Calculated properties

orthorhombic Ba<sub>2</sub>SiS<sub>4</sub> (barium thiosilicate) in #62 by r2SCAN+rVV10 => rms displacement of S along the a axis at 298 K 0.118 angstrom, b-axis RMS displacement of S at 298 K 0.129 angstrom, root mean square atomic displacement (S, ∥ c, 298 K) 0.142 angstrom